Simulation summary

Formula, Space group, Theory, Bulk modulus [GPa]
monoclinic SbTe2, "P2_1/m, No. 11", r²SCAN+D4, 21